Simulation summary

Task: estimate the PBEsol result for W substituting for Si in TaSi2 (P3112) (1 in 18).
Answer: substitution energy 2.65 eV

Task: estimate the PBEsol result for In-site Tl in PdZnIn4 intermetallic (#123) (substituted fraction x = 1/16).
Answer: substitution energy 0.41 eV

Task: estimate the HSE06 result for Sb substituting for Sn in Ti5Ga2Sn (Fmmm) (1 in 4).
Answer: substitution energy -0.71 eV

Q: What does TPSS give for Cl substituting for Te (next to 1 Cd and 3 Zn) in Cd3HgZn2Te6 (Pm) (1 in 12) (remark: doubtful: it includes the strain energy of another functional's geometry)?
A: The substitution energy is 0.50 eV.

Task: estimate the r2SCAN+rVV10 result for Pd-site Zn (next to 1 In, 6 Pd and 7 Ti) in Ti2Pd3In intermetallic (#164) (substituted fraction x = 1/18).
Answer: substitution energy 0.37 eV

Task: estimate the HSE06 result for Ga-site Al in SrZn3Ga intermetallic (#107) (substituted fraction x = 1/5).
Answer: substitution energy 0.39 eV

Task: estimate the PBEsol result for Se-site Cl in stannite-type CZTSe (substituted fraction x = 1/16) (remark: doubtful).
Answer: substitution energy 0.11 eV

Task: estimate the LDA result for Cl substituting for S (site 1 of 2) in Ge4SSe3 (Pm) (1 in 4) (remark: doubtful: it includes the strain energy of another functional's geometry).
Answer: substitution energy 0.08 eV